First-principles data

Task: estimate the DFT (PBEsol) result for the band of the torsion of OH bonded to Si (mixed with the bend of SeH bonded to Hf; one mode per cell) at the reacting site after the step O-HfCl3* + H2Se → O-HfCl2(SeH)* + HCl (earlier: HfCl4 binds at O-H and loses Cl as HCl) on low-cristobalite SiO₂(101) (single-silanol coverage: 4.9 nm⁻²) (cell area 1.6 nm²) (remark: such values missed their lab check in r2SCAN+rVV10; the product may have lower forms; less sure, as it couples to atoms that were held).
Answer: harmonic vibrational frequency 591 cm-1